DFT results

MnGeN2 in I-42d by DFT-r2SCAN => density 5.51 g/cm³, energy above competing phases -44 meV/atom, cohesive energy 4.58 eV/atom; vs experimental value: MnGeN2 (MgGeN2 type, orthorhombic, Pna21): density = 5.15 g/cm³ (hydrostatic displacement in CCl4)
Nb2Ni3ZnSn3 in I-4m2, tetragonal by DFT-r2SCAN => density 8.20 g/cm³, energy above competing phases 26 meV/atom, cohesive energy 4.48 eV/atom, states at Fermi level 0.16 per eV per atom